ordered In$_{0.5}$Al$_{0.5}$Se, ultrathin sheet; HSE06; IP 5.8 eV
rhombohedral gallium aluminum oxide GaAlO$_3$ in #161, (11$\bar{2}$0) surface plane, 7.4 Å thick; PBEsol+D3; IP 7.1 eV
orthorhombic TiGeO$_4$ in #65, (010) surface plane, 9.6 Å thick; PBEsol; IP 7.5 eV
monoclinic lithium scandium telluride LiScTe$_4$ in #14, (001) surface plane, 7.0 Å thick; PBEsol; IP 4.9 eV
CuPt-ordered AlGaAs2 in R3m, (11-20) surface, 12.2 Å film; PBE; IP 5.1 eV
Na2LaLuS4 in C2/m, (010) surface, 10.1 Å film; HSE06; IP 5.3 eV
tetragonal ordered Ga$_{0.5}$Al$_{0.5}$P in #115, (100) surface plane, 17.5 Å thick; HSE06@PBE; IP 6.0 eV
rhombohedral lead cadmium sulfide PbCdS$_2$ in #166, (10$\bar{1}$0) surface plane, 6.9 Å thick; PBEsol; IP 5.5 eV